Computed values

the aqueous cleavage of the Si-Si bond of Si(SiH3)(OH)2-SiH3 (a cluster model of silicon) by F⁻ (4 further explicit waters, etchant at 1 mol/L, associative path) was studied in ωB97M-V/SMD//B3LYP-D4 (remark: this method missed its lab check), where its electronic energy of the pre-reaction complex with respect to the separated reactants equals -53.8 kJ/mol, its relative electronic energy of TS1 (Si–F bond forming, separated reactants = 0) equals -30.8 kJ/mol, its ΔE_elec of the first intermediate (adduct) vs. separated reactants equals -48.7 kJ/mol, its electronic energy of the second transition state (Si–Si bond breaking) with respect to the isolated reactants equals -33.9 kJ/mol, its ΔE_elec of INT2 (bond broken, new group on the center) vs. separated reactants equals -43.7 kJ/mol and its relative electronic energy of TS3 (H transfer, separated reactants set to zero) equals -34.2 kJ/mol.
the aqueous oxidation of the Si-Si bond of Si(OH)-Si at a corner of a ten-atom cage cut from silicon and capped with H, as on a (111) face (a cluster model of silicon) by H2O2 with F⁻ (+3 explicit H2O, [preassociated etchant] = 1 M, stepwise oxidation) was studied in ωB97M-V/SMD//B3LYP-D4 (remark: this method missed its lab check), where its electronic energy of the pre-reaction complex with respect to the separated reactants equals -45.8 kJ/mol, its relative electronic energy of TS1 (Si–O formation and H transfer, separated reactants set to zero) equals 2.3 kJ/mol, its E_elec rel. to isolated reactants (INT, adduct) equals -3.5 kJ/mol, its electronic energy of the second transition state relative to the separated reactants, Si-O forms, Si-Si breaks, O-O breaks and H transfer equals 26.9 kJ/mol and its E_elec(PC) rel. to isolated reactants equals -548.2 kJ/mol.
Si–Si bond cleavage in the silicon cluster model Si(SiH₃)₃-SiH₃ by HF₂⁻ in the presence of NH₄⁺ in aqueous solution (direct mechanism with no adduct intermediate, 3 additional explicit waters, preformed etchant complex at 1 mol/L) was studied in ωB97M-V/SMD//B3LYP-D4 (remark: this method missed its lab check), where its electronic energy of the pre-reaction complex with respect to the separated reactants equals -20.1 kJ/mol, its electronic energy of the transition state relative to the separated reactants (Si-F forms, Si-Si breaks and H transfer) equals 77.7 kJ/mol and its E_elec(PC) rel. to isolated reactants equals -84.3 kJ/mol.
Si–O bond cleavage in Si(OH)₃-OTi(OH)₃ (titanium silicate cluster model) by HF with H₃O⁺ in aqueous solution (3 extra explicit H2O, [preassociated etchant] = 1 M, associative mechanism) was studied in ωB97M-V/SMD//B3LYP-D4 (remark: this method missed its lab check; includes the metal's uptake of water; the metal may hold too few waters; forms with a further bridge, which can be much lower, were left out), where its electronic energy of the pre-reaction complex with respect to the separated reactants equals -116.8 kJ/mol, its relative electronic energy of TS1 (Si–F formation and H transfer, separated reactants set to zero) equals -90.6 kJ/mol, its E_elec rel. to isolated reactants (INT, adduct) equals -126.6 kJ/mol, its electronic energy change from the isolated reactants to transition state 2 (Si-O bond dissociation) equals -99.8 kJ/mol and its E_elec(PC) rel. to isolated reactants equals -107.9 kJ/mol.